Simulation summary

r2SCAN+rVV10 run on a-SiO₂ (4.1 OH/nm²), reaction O-H* + MoO2Cl2 → O-MoO2Cl* + HCl at a full inhibitor layer of ethanol (bound by EtOH + OH* → C2H5O* + H2O; 3.4 per nm²), less one molecule per cell,, A = 1.45 nm² per cell (remark: one patch of a glass that a learned potential made; the slab has a lower form) finished: reacting H···Cl separation at the transition state = 1.48 Å, reacting Mo···O separation at the transition state = 2.02 Å, reacting O···H separation at the transition state = 1.30 Å, reacting Mo···Cl separation at the transition state = 2.85 Å
r2SCAN+rVV10 run on a-TiO₂ (4.1 OH/nm²), reaction O-H* + MoCl5 → O-MoCl4* + HCl at a full inhibitor layer of acetylacetone (enol) (bound by Hacac + OH* → C5H7O2* + H2O; 2.0 per nm²), A = 1.46 nm² per cell (remark: one patch of a glass that a learned potential made) finished: reacting H···Cl separation at the transition state = 1.47 Å, reacting Mo···O separation at the transition state = 1.86 Å, reacting O···H separation at the transition state = 1.32 Å, reacting Mo···Cl separation at the transition state = 2.76 Å